Simulation summary

Formula	Space group	System	Theory	Result
CdZn2SeTe2	P3m1	+1.5% uniaxial strain along [11-20]	r2SCAN	theoretical band gap 0.57 eV
Ni₄Al₃	I4/mmm	-	r2SCAN	formation energy -0.41 eV/atom